Calculated properties

According to r2SCAN with semicore states, an O atom (bonded to 1 In, 1 Ga and 1 Zn at 1.81 to 2.07 Å) in amorphous InGaZnO4 of low density (4.75 g/cm³) (defect-free, quenched sample 8) (remark: such values missed their lab check; a learned potential made the glass) has a ¹⁷O quadrupole coupling constant (C_Q) of 5.10 MHz.